Calculated properties

* SrGaAlTeSe$_3$ (Aem2, no. 39), lattice parameters set to SrInAlTeSe$_3$ values: DFT-r2SCAN static dielectric constant 11.5
* ZrTiNi2Cu2In2 (P-4m2): DFT-PBEsol calculated band gap 0.00 eV
* ordered InAl$_{0.5}$Ga$_{0.5}$BSb$_3$ (P1, no. 1): DFT-PBEsol bulk modulus 59 GPa
* CdCo$_2$O$_3$ (P3m1, no. 156): AM05+U (remark: not the ground state) density of states within about 0.2 eV of the Fermi level 0.032 states/eV per atom, spin polarisation near the Fermi level 94.79 %, largest spin moment on one atom 2.708 μB
* TlPbGaF$_6$ (P3, no. 143): PET-MAD-S 1.6 (machine-learned potential) lowest optical phonon at the zone centre (negative if imaginary) 56.70 cm⁻¹
* Pb$_2$AlTaO$_6$ (Fm$\bar{3}$m, no. 225): GAM elastic constant C44 108.9 GPa, Poisson's ratio (Hill average) 0.291, longitudinal speed of sound in a polycrystal 5.303 km/s, transverse speed of sound in a polycrystal 2.881 km/s, elastic Debye temperature 411.4 K
* In$_5$GaP$_6$ (P3m1, no. 156): DFT-r2SCAN lowest optical phonon at the zone centre (negative if imaginary) 36.34 cm⁻¹, mean lattice thermal conductivity at 300 K 40.18 W/(m K), lattice thermal conductivity across the c axis at 300 K 43.10 W/(m K), mean lattice thermal conductivity at 300 K with a single isotope of each element 40.61 W/(m K)
* HfSi$_6$C$_2$Ge$_5$ (R3m, no. 160): r²SCAN+rVV10 volume 18.7 Å³/atom